Calculations on Ca₂PdH₄ [I4/mmm] with r2SCAN+rVV10 yield a current spin polarisation (positive for majority spin) of 0.0 %, an RMS Fermi velocity vF,rms of 3.91 10⁵ m/s, an ωp,min over all directions of 1.68 eV, a ρλ product of 20.3 10⁻¹⁶ Ω m², a product of bulk resistivity and mean free path along the most favourable axis of 16.1 10⁻¹⁶ Ω m² and a (ρλ)_max (worst axis) of 42.3 10⁻¹⁶ Ω m².
With r2SCAN+rVV10, we obtain for RbIn₃Ga₂Te₈ [C2/m] a formation enthalpy of -0.51 eV per atom.
With at 0 K, r2SCAN, we obtain for KWB₃O₈ [P1] a largest linear electro-optic coefficient at constant strain of 15.45 pm/V, a max. n³r^S of 66.7 pm/V and a maximum clamped electro-optic figure of merit n³r/ε (ε along the field) of 12.01 pm/V.
With r2SCAN meta-GGA, we obtain for Ca₂Al₃Si [R-3m] a formation enthalpy of -0.37 eV per atom.
Calculations on LaCl [R-3m] with r2SCAN+rVV10 (remark: the magnetic order is undecided) yield a largest site-resolved magnetic moment of 0.27 μB, a saturation magnetisation μ_0M_s of 0.16 T and an absolute spin polarisation at the Fermi level of 63 %.
With r2SCAN+D4, we obtain for RhGa₃ [P4₂/mnm] a mass per unit volume of 7.61 g/cm³, an energy above the convex hull of competing phases of 34 meV atom⁻¹ and a DOS at EF of 0.14 per eV per atom.
Calculations on CsMnBi [P4/nmm] with r2SCAN+rVV10, averaged at 300 K yield an average hole effective mass of 0.74 m_e.
With r2SCAN+rVV10, we obtain for CaSiP₂ [I-42d] a calculated direct gap Eg^dir of 1.71 eV.